We ran HSE06-D3(BJ)//r2SCAN+rVV10 with a ωB97M-V cluster correction on the etch step (*O)3Si(CF3) + H2O(g) → (*O)2Si(CF3)(OH) + *OH (H2O breaking the Si-O back bond) on α-cristobalite SiO2(101) slab terminated by 4.9 single Si–OH groups per nm² of surface (1.63 nm² cell) (remark: not checked against measurements) and found that its energy of adsorption before reaction (negative = favourable) is -0.53 eV and its ΔE_rxn from isolated reactants to product is 0.03 eV.
We ran HSE06-D3(BJ)//r2SCAN+rVV10 on the reaction O-H* + SiMe3(NMe2) → O-SiMe3* + HNMe2 (first ligand exchange) on Si(100)-(2×1), with one OH and one H on each dimer, and every OH on the same side of the row (1.18 nm² cell) (remark: not checked against measurements) and found that its ΔE_ads before reaction (negative if bound) is -0.85 eV, its reaction energy with both reactants and products at infinite separation is -1.04 eV, its reaction energy ΔE, separated reactants → adsorbed products (before desorption) is -1.36 eV and its product desorption energy is 0.33 eV.